Q: What does DFT-PBE give for a MoAl12(001) slab (Im-3, No. 204) (film thickness 11.4 Å)?
A: The E_vac − E_F is 4.1 eV.

Task: estimate the GW (G0W0@PBEsol) result for ordered Sn0.5Ge0.25Si0.25O2 (Pm, No. 6).
Answer: calculated E_g 3.4 eV

Q: What does LAK give for Ba substituting for La in LaBC (I4mm) (1 in 8)?
A: The density of states N(E) averaged over approximately E_F ± 0.4 eV is 0.353 states/eV per atom.

Task: estimate the DFT-PBEsol result for an ordered Sn0.75Si0.25(110) slab (I-42d, No. 122) (film thickness 8.4 Å).
Answer: E_surf 0.6 J/m²

Task: estimate the PBE+D3(BJ) result for Ge substituting for Ga (next to 1 Ga and 3 S) in InGaSSe (P3m1) (1 in 8) (remark: doubtful: the moment doesn't fit the electron count, so bands are partly filled on this k-mesh).
Answer: M_tot per cell 0.656 μB and max. atomic spin moment m_s 0.121 μB

Task: estimate the DFT (r2SCAN) result for Ba2SrCa15 (C2/m, No. 12).
Answer: mean nearest-neighbour (NN) distance of strontium for a coordination number of 12 4.008 angstrom and mean nearest-neighbour (NN) distance of barium for a coordination number of 12 4.049 angstrom

Task: estimate the DFT (LDA) result for the Hg_Ga defect (site 2 of 3) in ordered In0.25Ga0.75Te0.5Se0.5 (P3m1, No. 156) (substitution level 1/12).
Answer: calculated energy of the lowest unoccupied state relative to the highest occupied state 0.000 eV

Task: estimate the PBE+D3(BJ) result for a GeSi2N4(010) slab (P2_1/m, No. 11) (film thickness 4.4 Å) (remark: doubtful: it includes the strain energy of another functional's geometry).
Answer: E_surf 2.9 J/m²

Task: estimate the DFT-PBE result for a bcc gold(111) slab (film thickness 16.2 Å).
Answer: average nearest-neighbour interatomic distance 2.795 angstrom, distance between the top and bottom atomic planes of the slab 14.81 angstrom and separation of the closest pair of atoms 2.729 angstrom

Task: estimate the DFT (LDA) result for the (11-20) surface of MgAl2 (P-3m1) (5.9 Å film).
Answer: average nearest-neighbour interatomic distance 2.823 angstrom, distance between the top and bottom atomic planes of the slab 4.708 angstrom and separation of the closest pair of atoms 2.745 angstrom

Task: estimate the DFT-PBE result for a two-dimensional crystal of niobium diselenide (P6_3/mmc, No. 194) (4L).
Answer: density of states N(E) averaged over approximately E_F ± 0.2 eV 0.868 states/eV per atom

Task: estimate the DFT-PBE result for the (11-20) surface of NiFe (R-3m) (3.8 Å film).
Answer: average nearest-neighbour interatomic distance 2.377 angstrom, distance between the top and bottom atomic planes of the slab 2.350 angstrom and separation of the closest pair of atoms 2.309 angstrom